* NbWMoTe6 [P3m1]: HSE density of states within about 0.2 eV of the Fermi energy 0.280 states/eV per atom
* cubic CrSi [#198]: MN12-SX density of states within about 0.2 eV of the Fermi energy 0.427 states/eV per atom
* tetragonal CaCoCuSi2 [#119]: GGA-PBEsol density of states within about 0.2 eV of the Fermi energy 0.646 states/eV per atom, G_VRH 58.73 GPa, polycrystalline Young's modulus (Hill) 150.2 GPa, c11 193.1 GPa, c12 54.22 GPa, c13 85.85 GPa
* orthorhombic ordered Sr2Al2.5Ga0.5 [#38]: r²SCAN density of states within about 0.2 eV of the Fermi energy 0.544 states/eV per atom, G_VRH 25.93 GPa, polycrystalline Young's modulus (Hill) 63.07 GPa, Poisson's ratio from the Hill-averaged bulk and shear moduli 0.216, speed of sound (longitudinal, polycrystalline) 4.829 km/s, polycrystalline shear wave velocity 2.906 km/s
* hexagonal Co4PdNi [#187]: r²SCAN+rVV10 density of states within about 0.2 eV of the Fermi energy 0.604 states/eV per atom, spin polarization P close to the Fermi level -55.11 %, maximum local spin moment 1.947 Bohr magnetons
* cubic La3RuPb [#221]: SOGGA density of states within about 0.2 eV of the Fermi energy 0.599 states/eV per atom, G_VRH 27.98 GPa, polycrystalline Young's modulus (Hill) 72.39 GPa, c11 103.3 GPa, c12 36.08 GPa, c44 24.74 GPa
* monoclinic Sc5SiSeS3 [#8]: MS-PBEl density of states within about 0.2 eV of the Fermi energy 0.426 states/eV per atom
* orthorhombic EuZnIn [#44], +1.6% equibiaxial strain in (001), other strain components zero: HSE density of states within about 0.2 eV of the Fermi energy 0.304 states/eV per atom, spin polarization P close to the Fermi level 31.46 %, maximum local spin moment 7.044 Bohr magnetons, strain energy E_s 3.956 meV per atom, average in-plane normal stress (+ tensile, − compressive) 1.417 GPa
* rhombohedral Nb3W3Ga2 [#155]: rSCAN density of states within about 0.2 eV of the Fermi energy 0.972 states/eV per atom
* rhombohedral Ca2Rh3Zn [#166], +2% [0001] uniaxial strain, lateral dimensions fixed: r²SCAN density of states within about 0.2 eV of the Fermi energy 0.850 states/eV per atom, strain energy E_s 3.973 meV per atom, uniaxial stress (tension positive) 3.600 GPa
* rhombohedral ordered Sn2.5Si0.5C2 [#160]: MS-PBEl density of states within about 0.2 eV of the Fermi energy 0.361 states/eV per atom
* rhombohedral Hf2V3Co [#166], 15 GPa: r²SCAN density of states within about 0.2 eV of the Fermi energy 0.665 states/eV per atom
* monoclinic AsP [#12], 0.5 GPa: GGA-PBEsol density of states within about 0.2 eV of the Fermi energy 0.248 states/eV per atom, mean Fermi speed 8.392 10⁵ m/s
* Ni8AgAu [P2/m]: PBEsol+SOC density of states within about 0.2 eV of the Fermi energy 1.571 states/eV per atom, maximum local spin moment 0.664 Bohr magnetons, maximum absolute local orbital moment 0.055 Bohr magnetons
* MnRhNiGa [Pmmm]: MS-B86bl density of states within about 0.2 eV of the Fermi energy 0.342 states/eV per atom, mean Fermi speed 4.877 10⁵ m/s, spin polarization P close to the Fermi level 2.84 %, maximum local spin moment 3.754 Bohr magnetons
* HfCu4Zn [F-43m]: HSE density of states within about 0.2 eV of the Fermi energy 0.105 states/eV per atom
* L12 TiPt3 [Pm-3m]: LDA (remark: doubtful) density of states within about 0.2 eV of the Fermi energy 0.484 states/eV per atom
* tetragonal La2Pd3CuAl4 [#115]: r²SCAN (remark: doubtful) density of states within about 0.2 eV of the Fermi energy 0.651 states/eV per atom
* C15 TaCo2: GGA-PBEsol density of states within about 0.2 eV of the Fermi energy 1.411 states/eV per atom, spin polarization P close to the Fermi level -16.46 %, G_VRH 137.8 GPa, polycrystalline Young's modulus (Hill) 353.5 GPa, c11 425.2 GPa, c12 194.3 GPa
* rhombohedral VTe2 [#160], 1.5 GPa: optPBE-vdW density of states within about 0.2 eV of the Fermi energy 0.428 states/eV per atom, mean Fermi speed 2.236 10⁵ m/s, spin polarization P close to the Fermi level -55.17 %, maximum local spin moment 0.924 Bohr magnetons
* cubic UPdPt4 [#216]: r²SCAN density of states within about 0.2 eV of the Fermi energy 0.984 states/eV per atom
* tetragonal Cu3SbSe4 [#121], -2.25% equibiaxial strain in (110), other strain components zero: HSE density of states within about 0.2 eV of the Fermi energy 0.049 states/eV per atom
* orthorhombic NiAl3 [#47], biaxially strained by -1.6% in the (001) plane: SCAN (remark: doubtful: it relaxed to a cell whose proportions differ from the given one's by over 8%) density of states within about 0.2 eV of the Fermi energy 0.374 states/eV per atom, mean Fermi speed 8.281 10⁵ m/s, strain energy E_s 1.953 meV per atom, average in-plane normal stress (+ tensile, − compressive) 0.669 GPa
* tetragonal CaFe2C2 [#139], 6 GPa: LDA density of states within about 0.2 eV of the Fermi energy 0.540 states/eV per atom